With r²SCAN, we obtain for MgIrPt2 [P4/mmm] a magnetic moment of 0.00 μB/atom.